Compound; Space group; System; Theory; Result
Ni5B2; Cmmm; no spin; HISS; volume 8.9 Å^3/atom
C10H8As3O6V; C2, No. 5; -; r²SCAN; calculated lowest direct bandgap 1.936 eV
Cu2ZnHfS4; P-42m; -; GGA-PBEsol; calculated band gap 1.00 eV
MnZn12; Im-3, No. 204; using the MnAl12 cell parameters; PBEsol+DMFT; "largest long-lived d-shell local moment in the paramagnetic state 2.796 μB; largest instantaneous d-shell moment m_inst 3.086 μB"